DFT results

Within r²SCAN+rVV10, C12H8BrFO (space group Cc) is found to have a bulk modulus K of 12 GPa.
VN3S2Br2 (space group P-1) was studied in r²SCAN+rVV10, where its bulk modulus K equals 17 GPa.